Simulation summary

## Ba2OTe(001) [P4/nmm]/Sr4As2O(001) [I4/mmm] heterojunction
r2SCAN+rVV10 with HSE06 band edges results
Ev(Ba2OTe) - Ev(Sr4As2O): -0.526 eV
Ec(Ba2OTe) - Ec(Sr4As2O): 0.142 eV

## BaCu2O2(001) [I4_1/amd]/Ba2ZnO3(001) [C2/c] heterojunction, fit 2
r2SCAN+rVV10 with HSE06 band edges results
Ev(BaCu2O2) - Ev(Ba2ZnO3): 1.36 eV
Ec(BaCu2O2) - Ec(Ba2ZnO3): -0.528 eV

## R-3 CaSnO3(01-12) on I-42d CdGeAs2(100)
r2SCAN+rVV10 with HSE06 band edges results
Ev(CaSnO3) - Ev(CdGeAs2): -3.39 eV
Ec(CaSnO3) - Ec(CdGeAs2): 0.961 eV

## CaF2(111) [Fm-3m]/NaLuS2(0001) [R-3m] heterojunction
r2SCAN+rVV10 with HSE06 band edges results
Ev(CaF2) - Ev(NaLuS2): -5.03 eV
Ec(CaF2) - Ec(NaLuS2): 1.21 eV

## Cmc21 Zn2PN3(100) on P63mc GaN(10-10)
r2SCAN+rVV10 with HSE06 band edges results
Ev(Zn2PN3) - Ev(GaN): 0.148 eV
Ec(Zn2PN3) - Ec(GaN): 1.16 eV

## K2PaF7(20-1) [C2/c]/SnO2(110) [P4_2/mnm] heterojunction, fit 2
r2SCAN+rVV10 with HSE06 band edges results
Ev(K2PaF7) - Ev(SnO2): -3.73 eV
Ec(K2PaF7) - Ec(SnO2): -0.663 eV

## R-3m MgAl2Se4(0001) on R-3m RbTbSe2(10-14)
r2SCAN+rVV10 with HSE06 band edges results
remark: 4f levels left out
Ev(MgAl2Se4) - Ev(RbTbSe2): -0.546 eV
Ec(MgAl2Se4) - Ec(RbTbSe2): -1.13 eV

## P42/mnm MgF2(101) on P63/mmc MoS2(0001)
r2SCAN+rVV10 with HSE06 band edges results
Ev(MgF2) - Ev(MoS2): -4.59 eV
Ec(MgF2) - Ec(MoS2): 3.59 eV

## Te(10-10) [P3_121]/SrNiF6(11-20) [R-3m] heterojunction
r2SCAN+rVV10 with HSE06 band edges results
Ev(Te) - Ev(SrNiF6): 3.44 eV
Ec(Te) - Ec(SrNiF6): 0.0124 eV

## Y2O3(110) [Ia-3]/GaSb(110) [F-43m] heterojunction
r2SCAN+rVV10 with HSE06 band edges results
Ev(Y2O3) - Ev(GaSb): -2.73 eV
Ec(Y2O3) - Ec(GaSb): 2.34 eV

## Pnma SrCO3(001) on Cmcm Ta3N5(001)
r2SCAN+rVV10 with HSE06 band edges results
Ev(SrCO3) - Ev(Ta3N5): -2.60 eV
Ec(SrCO3) - Ec(Ta3N5): 1.56 eV

## SrN2O6(111) [Pa-3]/Ge(111) [Fd-3m] heterojunction, fit 3
r2SCAN+rVV10 with HSE06 band edges results
Ev(SrN2O6) - Ev(Ge): -5.12 eV
Ec(SrN2O6) - Ec(Ge): -0.0131 eV

## P21/m Zn3Mo2O9(001) on I41/a SrWO4(112)
r2SCAN+rVV10 with HSE06 band edges results
Ev(Zn3Mo2O9) - Ev(SrWO4): 1.04 eV
Ec(Zn3Mo2O9) - Ec(SrWO4): -0.502 eV

## Ga2AsP(100) [P-4m2] [zincblende (110)]/InGaN2(100) [Pmc2_1] [wurtzite (11-20)] heterojunction
r2SCAN+rVV10 with HSE06 band edges results
Ev(Ga2AsP) - Ev(InGaN2): 0.806 eV
Ec(Ga2AsP) - Ec(InGaN2): 0.971 eV

## CuAlTe2(110) [I-42d]/Cu2O(110) [Pn-3m] heterojunction
r2SCAN+rVV10 with HSE06 band edges results
Ev(CuAlTe2) - Ev(Cu2O): 0.156 eV
Ec(CuAlTe2) - Ec(Cu2O): 0.315 eV

## P4/nmm ThOTe(001) on F-43m InP(100)
r2SCAN+rVV10 with HSE06 band edges results
Ev(ThOTe) - Ev(InP): -0.353 eV
Ec(ThOTe) - Ec(InP): -1.19 eV

## CsCl(110) [Pm-3m]/Cs2SnCl6(110) [Fm-3m] heterojunction
r2SCAN+rVV10 with HSE06 band edges results
Ev(CsCl) - Ev(Cs2SnCl6): 1.50 eV
Ec(CsCl) - Ec(Cs2SnCl6): 4.17 eV

## RbLaO2(0001) [R-3m]/WSe2(0001) [P6_3/mmc] heterojunction
r2SCAN+rVV10 with HSE06 band edges results
Ev(RbLaO2) - Ev(WSe2): 0.426 eV
Ec(RbLaO2) - Ec(WSe2): 3.76 eV

## KI(100) [Fm-3m]/GaAs(100) [F-43m] heterojunction, fit 2
r2SCAN+rVV10 with HSE06 band edges results
Ev(KI) - Ev(GaAs): -2.02 eV
Ec(KI) - Ec(GaAs): 1.39 eV

## BaF2(110) [Fm-3m]/ZnGa2O4(110) [Fd-3m] heterojunction
r2SCAN+rVV10 with HSE06 band edges results
Ev(BaF2) - Ev(ZnGa2O4): -1.68 eV
Ec(BaF2) - Ec(ZnGa2O4): 2.74 eV

## SnO(001) [P4/nmm]/MgSiAs2(001) [I-42d] heterojunction
r2SCAN+rVV10 with HSE06 band edges results
Ev(SnO) - Ev(MgSiAs2): 0.562 eV
Ec(SnO) - Ec(MgSiAs2): -0.953 eV

## InPO4(011) [Cmcm]/Ta3N5(110) [Cmcm] heterojunction
r2SCAN+rVV10 with HSE06 band edges results
Ev(InPO4) - Ev(Ta3N5): -1.80 eV
Ec(InPO4) - Ec(Ta3N5): 0.488 eV

## HgCdTe2(100) [P-4m2] [zincblende (110)]/MoO3(100) [Pnma] heterojunction
r2SCAN+rVV10 with HSE06 band edges results
Ev(HgCdTe2) - Ev(MoO3): 3.07 eV
Ec(HgCdTe2) - Ec(MoO3): 0.302 eV

## Ca2PI(0001) [R-3m]/Cs2SnCl6(110) [Fm-3m] heterojunction, fit 2
r2SCAN+rVV10 with HSE06 band edges results
Ev(Ca2PI) - Ev(Cs2SnCl6): 2.73 eV
Ec(Ca2PI) - Ec(Cs2SnCl6): 1.13 eV